Crystal	Symmetry	Method	Remark	E − E(Pm order, 22% unlike pairs) [meV/atom]
monoclinic Ge4S2SeTe	#8	PET-OMat-S (machine-learned potential)	doubtful: it includes the strain energy of another functional's geometry	-1.422
monoclinic SnHfSi2O8	#8	WC	doubtful: it includes the strain energy of another functional's geometry	0.639